DFT results

- Ga3PAs2 (space group Imm2), neutral P interstitial, 30-atom cell, from the pure elements: GGA-PBEsol E<sub>form</sub> 2.96 eV
- Li<sub>2</sub>PdAl (space group F-43m), neutral antisite palladium on the aluminum sublattice, 32-atom cell, from the pure elements: PET-MAD-S 1.6 (machine-learned potential) E<sub>form</sub> 0.50 eV